When substitutional Al on the Hf site in an a-HfO2/a-SiO2 stack between TiN(001) electrodes with an excess of 1.7 O per nm² (5.8 Å from the electrode's outer plane at interface 1 (with the amorphous HfO2), in the amorphous HfO2, at a site bonded to 7 O, 8.6×10¹³ per cm²) is calculated with LAK (remark: one site in one model; includes a wider rearrangement of the stack; not checked against measurements), the ΔHf at the electrode Fermi level vs. fcc Al and hcp Hf is 0.87 eV. When interstitial C in a stack with an a-Al2O3 dielectric and Ru(0001) top and bottom electrodes (1.1 Å from the terminating plane of the electrode at interface 1, density per area 10.5×10¹³ cm⁻²) is calculated with r2SCAN (remark: one site in one model; not checked against measurements), the formation energy at the electrode's Fermi level (against graphite) is 0.31 eV. We ran LAK on Cl on O's site in a stack of amorphous HfO2 between TiN(001) electrodes (2.4 Å from the terminating plane of the electrode at interface 1, local bonding 2 Hf + 1 Ti, density per area 8.6×10¹³ cm⁻²) (remark: one site in one model; includes a wider rearrangement of the stack; not checked against measurements) and found that its defect formation energy at the electrode Fermi level, referenced to Cl2 and O2 molecules is 5.16 eV. We ran r2SCAN on La substituting for Zr in a stack of amorphous ZrO2 sandwiched between TiN(001) electrodes, with 5.2 nm⁻² of excess O (2.7 Å from the terminating plane of the electrode at interface 1, local bonding 1 N + 6 O, density per area 8.6×10¹³ cm⁻²) (remark: one site in one model; not checked against measurements) and found that its formation energy at the electrode Fermi level, referenced to dhcp La and hcp Zr is 0.22 eV. We ran r2SCAN on interstitial O in a heterostructure of monoclinic HfO2(001) between Ti3AlC(001) electrodes (at a distance of 4.7 Å from the surface atomic plane of the electrode at interface 1, within monoclinic HfO2, areal concentration 7.5×10¹³ cm⁻²) (remark: one site in one model; the defect moves or rebonds away from this site; includes a wider rearrangement of the stack; far spins add noise; only one void was searched; not checked against measurements) and found that its defect formation energy at the electrode Fermi level, referenced to O2 molecules is -5.60 eV.